Simulation summary

According to rev-vdW-DF2, the elementary step NH3* + O* ⟶ NH2* + OH* on O-precovered Rh(111) at 11.9 O per nm² (simulation cell of 1.01 nm² in the surface plane) has a N-H separation at the saddle point for the dissociating bond of 2.19 Å, a d_TS(H-O), forming bond of 0.99 Å, an absolute value of the transition-state imaginary frequency, frozen slab of 159 cm-1, a net adsorbate charge at the transition state from Bader analysis of -0.51 e and a zero-point energy contribution to the forward activation barrier of -0.07 eV. According to rev-vdW-DF2, the CH3NHCCH* → CH3NCCH* + H* step on a θ-CuAl2(101) slab with mixed Al/Cu termination (remark: the surface itself rearranges) has a N-H separation at the saddle point for the dissociating bond of 1.58 Å, an absolute value of the transition-state imaginary frequency, frozen slab of 1088 cm-1, a net adsorbate charge at the transition state from Bader analysis of -1.95 e and a zero-point energy contribution to the forward activation barrier of -0.23 eV. At the rev-vdW-DF2 level, *Mo(NH)I → *Mo(HI)N on β-Mo2N(001) (Mo/N termination) (remark: a lower path, on which other bonds change too, may exist) shows a N-H separation at the saddle point for the dissociating bond of 2.02 Å, a d_TS(I-H), forming bond of 1.68 Å, an absolute value of the transition-state imaginary frequency, frozen slab of 477 cm-1, a net adsorbate charge at the transition state from Bader analysis of -0.43 e and a zero-point energy contribution to the forward activation barrier of -0.14 eV. According to rev-vdW-DF2, the reaction NH* → H* + N* on Al/Co-terminated CoAl(110) precovered with 14.3 Al per nm² (simulation cell of 0.91 nm² in the surface plane) has a N-H separation at the saddle point for the dissociating bond of 1.56 Å, an absolute value of the transition-state imaginary frequency, frozen slab of 1451 cm-1, a net adsorbate charge at the transition state from Bader analysis of -2.47 e and a zero-point energy contribution to the forward activation barrier of -0.20 eV. According to rev-vdW-DF2, the reaction (CH3)3CNH2* → (CH3)3CNH* + H* on Mo(110) precovered with 2.3 acac per nm² (1.75 nm² cell, acac: acetylacetonate) (remark: the layer has a lower arrangement that the search missed; the barrier may be too high, as the path starts above the reactants' lowest state) has a N-H separation at the saddle point for the dissociating bond of 1.41 Å, an absolute value of the transition-state imaginary frequency, frozen slab of 1313 cm-1, a net adsorbate charge at the transition state from Bader analysis of -0.32 e and a zero-point energy contribution to the forward activation barrier of -0.20 eV. According to rev-vdW-DF2, N2H4* → NH2NH* + H* on Ru(10-15) precovered with 8.9 NH/nm² (simulation cell of 1.35 nm² in the surface plane) has a N-H separation at the saddle point for the dissociating bond of 1.61 Å, an absolute value of the transition-state imaginary frequency, frozen slab of 433 cm-1, a net adsorbate charge at the transition state from Bader analysis of -0.20 e and a zero-point energy contribution to the forward activation barrier of -0.22 eV. According to rev-vdW-DF2, the elementary step NH3* → NH2* + H* on F-covered Ir(211) with 14.6 preadsorbed F atoms per nm² (simulation cell of 1.09 nm² in the surface plane) (remark: the layer has a lower arrangement that the search missed; the barrier may be too high, as the path starts above the reactants' lowest state; the surface itself rearranges; the layer rearranges into a higher form than its reference, and a lower one may exist) has a N-H separation at the saddle point for the dissociating bond of 1.31 Å, an absolute value of the transition-state imaginary frequency, frozen slab of 974 cm-1, a net adsorbate charge at the transition state from Bader analysis of 0.25 e and a zero-point energy contribution to the forward activation barrier of -0.18 eV. According to rev-vdW-DF2, the reaction NH* + O* → OH* + N* on Si/Ti-terminated C54-TiSi2(131) (axes a < b < c) has a N-H separation at the saddle point for the dissociating bond of 1.36 Å, a d_TS(H-O), forming bond of 1.21 Å, an absolute value of the transition-state imaginary frequency, frozen slab of 1344 cm-1, a net adsorbate charge at the transition state from Bader analysis of -2.61 e and a zero-point energy contribution to the forward activation barrier of -0.13 eV. According to rev-vdW-DF2, *CH3C(CH3)NH → *CH3C(CH3)N + *H on NiAl(100) (Al-terminated) has a N-H separation at the saddle point for the dissociating bond of 1.32 Å, an absolute value of the transition-state imaginary frequency, frozen slab of 1161 cm-1, a net adsorbate charge at the transition state from Bader analysis of -1.14 e and a zero-point energy contribution to the forward activation barrier of -0.23 eV. At the rev-vdW-DF2 level, the process Hf(NH)Cl2(a) → Hf(HCl)NCl(a) at the Hf/N-terminated HfN(100) surface shows a N-H separation at the saddle point for the dissociating bond of 3.18 Å, a d_TS(Cl-H), forming bond of 1.31 Å, an absolute value of the transition-state imaginary frequency, frozen slab of 113 cm-1, a net adsorbate charge at the transition state from Bader analysis of -0.63 e and a zero-point energy contribution to the forward activation barrier of -0.09 eV. According to rev-vdW-DF2, the elementary step NH3(ads) + I(ads) → NH2(ads) + HI(ads) on tetragonal MoSi2(110) (Mo/Si termination) has a N-H separation at the saddle point for the dissociating bond of 1.68 Å, a d_TS(H-I), forming bond of 1.75 Å, an absolute value of the transition-state imaginary frequency, frozen slab of 533 cm-1, a net adsorbate charge at the transition state from Bader analysis of -0.62 e and a zero-point energy contribution to the forward activation barrier of -0.19 eV.